{"compound": "bare Al(111) slab", "system": "recoil ejection of Al from the surface, kick 25° from the outward normal at a random open azimuth to the Al atom, which has 9 Al-Al bonds to the surface and is outermost, 0.83 nm² cell at 0 K", "method": "r²SCAN", "mean length of its Al-Al bonds to the surface (before the kick) [Å]": 2.83, "pre-recoil Bader charge Q_B of the Al that receives the kick [e]": 0.01, "average net atomic charge (Bader) per Al atom bonded to it before the recoil is applied [e]": 0.00}